Calculations on tetragonal CuCrSbO6 (space group No. 102) with r2SCAN+U yield an effective density of states in the valence band at 300 K of 4.8e+20 per cm³, a ΔE to next VB (same spin) of 0.00 eV and a ΔE to VB top of opposite spin of 0.43 eV. Calculations on orthorhombic Na2CaWF8 (space group No. 47) with r2SCAN+U yield an effective density of states in the valence band at 300 K of 2.5e+20 per cm³, a ΔE to next VB (same spin) of 0.25 eV and a ΔE to VB top of opposite spin of 1.40 eV. Calculations on orthorhombic Ba4RhIr2O10 (space group No. 36) with r²SCAN yield an effective density of states in the valence band at 300 K of 3.5e+20 per cm³, a ΔE to next VB (same spin) of 0.00 eV and a ΔE to VB top of opposite spin of 0.06 eV. Calculations on AgRhF6 (space group P-1) with r²SCAN yield an effective density of states in the valence band at 300 K of 1.6e+20 per cm³, a ΔE to next VB (same spin) of 0.19 eV and a ΔE to VB top of opposite spin of 0.33 eV. Calculations on triclinic TlAuVCl6 (space group No. 1) with r2SCAN+U+rVV10 yield an effective density of states in the valence band at 300 K of 1.2e+20 per cm³, a ΔE to next VB (same spin) of 0.16 eV and a ΔE to VB top of opposite spin of 0.19 eV. Calculations on monoclinic lanthanum nickel manganese oxide (La2NiMnO6) (space group No. 14) with r2SCAN+U yield an effective density of states in the valence band at 300 K of 4.5e+19 per cm³, a ΔE to next VB (same spin) of 0.00 eV and a ΔE to VB top of opposite spin of 0.59 eV. With r2SCAN+rVV10, we obtain for C11H15NO7S2V (space group P-1) an effective density of states in the valence band at 300 K of 8.8e+20 per cm³, a ΔE to next VB (same spin) of 0.01 eV and a ΔE to VB top of opposite spin of 1.54 eV. Calculations on triclinic C22H16Cl4CuS18 (space group No. 2) with r2SCAN+rVV10 yield an effective density of states in the valence band at 300 K of 6.1e+20 per cm³, a ΔE to next VB (same spin) of 0.16 eV and a ΔE to VB top of opposite spin of 0.01 eV. With r2SCAN+rVV10, we obtain for triclinic C20H28N8Na2NiO6 (space group No. 2) an effective density of states in the valence band at 300 K of 1.1e+21 per cm³, a ΔE to next VB (same spin) of 0.47 eV and a ΔE to VB top of opposite spin of 0.21 eV. Calculations on orthorhombic CaMnO(BO3) (space group No. 62) with r2SCAN+U yield an effective density of states in the valence band at 300 K of 5.1e+19 per cm³, a ΔE to next VB (same spin) of 0.28 eV and a ΔE to VB top of opposite spin of 1.54 eV. With r²SCAN, we obtain for monoclinic Ag2PuO4 (space group No. 10) an effective density of states in the valence band at 300 K of 2.4e+19 per cm³, a ΔE to next VB (same spin) of 0.37 eV and a ΔE to VB top of opposite spin of 0.05 eV. With r2SCAN+U+rVV10, we obtain for trigonal NiVBr6 (space group No. 162) an effective density of states in the valence band at 300 K of 8.3e+19 per cm³, a ΔE to next VB (same spin) of 0.00 eV and a ΔE to VB top of opposite spin of 0.03 eV. Calculations on orthorhombic Na5CrCl8 (space group No. 65) with r2SCAN+U+rVV10 yield an effective density of states in the valence band at 300 K of 5.4e+20 per cm³, a ΔE to next VB (same spin) of 0.01 eV and a ΔE to VB top of opposite spin of 0.09 eV. With r²SCAN, we obtain for monoclinic K3NpO4 (space group No. 13) an effective density of states in the valence band at 300 K of 1.1e+21 per cm³, a ΔE to next VB (same spin) of 0.03 eV and a ΔE to VB top of opposite spin of 1.85 eV. Calculations on Au(O2)F4 (space group P-1) with r2SCAN+rVV10 yield an effective density of states in the valence band at 300 K of 2.8e+20 per cm³, a ΔE to next VB (same spin) of 0.08 eV and a ΔE to VB top of opposite spin of 0.10 eV. Calculations on ErCu3O2(SeO3)2Cl francisite with r²SCAN yield an effective density of states in the valence band at 300 K of 5.7e+19 per cm³, a ΔE to next VB (same spin) of 0.26 eV and a ΔE to VB top of opposite spin of 0.18 eV.